First-principles data

Formula  Symmetry  System  experimental value  Method  Remark  Result
rhombohedral BiLi₂NaCl₆  R3, #146  -  -  DFT-PBEsol  -  electron band mass 1.00 mₑ
HfZrMoN3  P63mc  -  -  PET-OMat-S (machine-learned potential)  -  frequency of the lowest Γ-point optical mode (negative values denote imaginary frequencies) 56.79 cm-1
monoclinic YLi₂SbTe₂Se₂  P2/m, #10  -  -  r²SCAN+D3(BJ)-ATM  -  hole effective mass m_h* harmonically averaged over directions 0.273 mₑ
Ta4Cu  Fmmm  -  -  DFT-HSE06  -  V/N 17.0 A^3/atom
orthorhombic Ti₂CaN₃  Immm, #71  -  -  HSE03  -  calculated E_gap 0.00 eV
monoclinic In₂Al₂AsSb₃  C2, #5  -  -  DFT-r2SCAN  -  hole effective mass m_h* harmonically averaged over directions 0.134 mₑ; max. Γ phonon freq. (computed cell) 327.0 cm-1; formation energy referenced to the I-42m phases of In₄AsSb₃ and Al₄AsSb₃ 0.705 meV/atom
triclinic PtV₅  P-1, #2  -  -  DFT-HSE06  -  V/N 13.2 A^3/atom
orthorhombic HfCuBiS₄  Imma, #74  -  -  DFT-r2SCAN  without LO-TO splitting  ω_max(Γ) 342 cm-1
trigonal Ga₅InP₆  P31m, #157  -  -  GFN1-xTB (tight binding)  -  frequency of the lowest Γ-point optical mode (negative values denote imaginary frequencies) 66.02 cm-1
PbWF6  R-3  -  -  DFT-PBEsol  -  calculated E_gap 0.00 eV
orthorhombic AlGa₂ScN₄  Pmm2, #25  -  -  DFT-HSE06  -  calculated E_g (direct) 3.960 eV
tetragonal AgRhSr₂  P4/mmm, #123  -  -  PET-OMAD-S (machine-learned potential)  -  V/N 25.0 A^3/atom
orthorhombic Al₃InAsBi₃  Pmm2, #25  -  -  DFT-PBEsol  -  transverse elastic wave velocity in the polycrystal 1.957 km/s; Debye temperature derived from elastic moduli 207.1 K
monoclinic V₂CdZnCu₂O₈  C2/m, #12  biaxially strained by +1.5% in the (001) plane  -  DFT-r2SCAN  -  lattice constant a 8.922 angstrom; b 5.891 angstrom; unit-cell parameter c 6.334 angstrom; ρ_calc 5.335 g cm⁻³; mean nearest-neighbor separation 1.821 angstrom; d_min(Zn–first shell) 2.121 angstrom
cubic YLaIn₄  F-43m, #216  -  -  DFT-PBEsol  -  polycrystalline Poisson's ratio ν (Hill average) 0.281; aggregate compressional wave velocity V_P 3.827 km/s; transverse elastic wave velocity in the polycrystal 2.112 km/s; Debye temperature derived from elastic moduli 238.5 K
rhombohedral GaMnF₆  R-3, #148  -  -  DFT-PBEsol  -  electronic density of states near the Fermi level (within about 0.2 eV) 0.383 states/eV per atom; spin polarization near the Fermi level 100 %; largest local magnetic moment (spin contribution) 3.407 Bohr magnetons
tetragonal In₅PdCa  P4/mmm, #123  -  -  DFT-r2SCAN  -  electrical resistivity at 300 K 13.5 μΩ·cm
monoclinic Sn₂Pb₂Se₂STe  Cm, #8  biaxially strained by +3% in the (001) plane  -  DD-r²SCANH  -  calculated E_g (direct) 0.716 eV
orthorhombic hafnium monoboride  Pnma, #62  lattice parameters set to TiB values  unstrained HfB (phase not stated): band gap 0 eV (a metal, no gap)  LAK  -  calculated E_gap 0.00 eV
monoclinic GaPdLa  C2/m, #12  -  -  DFT-PBEsol  without LO-TO splitting  ω_max(Γ) 186 cm-1
tetragonal NbZrSe₄  I-4m2, #119  -  -  DFT-HSE06  doubtful: it includes the strain energy of another functional's geometry  formation energy per atom -0.97 eV atom⁻¹
tetragonal ZnCd₂CaTe₄  I-4, #82  -  -  MS-B86bl  -  calculated E_g (direct) 1.400 eV
rhombohedral RuV₂Ti₂  R-3m, #166  -  -  DFT-r2SCAN  -  ρ_calc 6.882 g cm⁻³; mean nearest-neighbor separation 2.440 angstrom; lattice constant a 4.436 angstrom; unit-cell parameter c 12.69 angstrom; mean distance d_avg of the 14 nearest atoms from the V site 2.840 angstrom
GeSi3  P2/m  -1.5% biaxial strain in the (010) plane  -  DFT-r2SCAN  -  strain energy 6.367 meV/atom; mean biaxial stress (tension positive) -3.323 GPa
tetragonal AgZnPd₆Fe₄  I4/mmm, #139  -  -  DFT (LDA)  doubtful: it includes the strain energy of another functional's geometry  formation energy referenced to the P4/mmm phases of Fe₂Pd₃Zn and Fe₂Pd₃Ag 4.279 meV/atom
BaAl  Pm-3m  -  -  DFT-r2SCAN  -  electronic density of states near the Fermi level (within about 0.2 eV) 0.820 states/eV per atom; ⟨v_F⟩ 4.999 10⁵ m/s
LiS8  P-1  at 1.5 GPa  -  HSE06+D3(BJ)  -  electronic density of states near the Fermi level (within about 0.2 eV) 0.182 states/eV per atom
InAl3As2Sb2  R3m  -  -  PET-OMAD-S (machine-learned potential)  -  C44 24.30 GPa; polycrystalline Poisson's ratio ν (Hill average) 0.283; Vickers hardness (empirical model) 4.167 GPa; aggregate compressional wave velocity V_P 4.511 km/s; transverse elastic wave velocity in the polycrystal 2.479 km/s; Debye temperature derived from elastic moduli 273.5 K
trigonal Al₂CuNiCo  P3m1, #156  +4.5% [0001]/[1-100] shear strain  -  DFT-HSE06  -  frequency of the lowest Γ-point optical mode (negative values denote imaginary frequencies) 154.4 cm-1
tetragonal Mo₃TaNb₄  P4/mmm, #123  -  -  PET-MAD-S 1.6 (machine-learned potential)  -  V/N 17.2 A^3/atom
orthorhombic Ga₃Ti₂N₅  Imm2, #44  -  -  PET-MAD-S 1.6 (machine-learned potential)  -  bulk modulus 184 GPa
cubic Sn₃Rh₄Nb₄Sb  P-43m, #215  -  -  MACE-MPA-0 (machine-learned potential)  -  formation energy per atom -0.44 eV atom⁻¹